Calculated properties

Task: estimate the r²SCAN result for ScZnGa2 [P4/mmm, tetragonal].
Answer: volume 16 Å³/atom